DFT results

B-decorated Σ9 (114)[1-10] symmetric tilt grain boundary in bcc Mo, interstitial segregant, 4.75 atoms/nm² of boundary
functional: r2SCAN meta-GGA
shortest B-Mo distance: 2.24 Å
Bader charge of the B solute: -1.15 e
expansion normal to the boundary, relative to the clean one: 0.20 Å